compound, theory, density of states within about 0.4 eV of the Fermi level [states/eV per atom]
half-Heusler MgPdSb, DFT (PBEsol), 0.393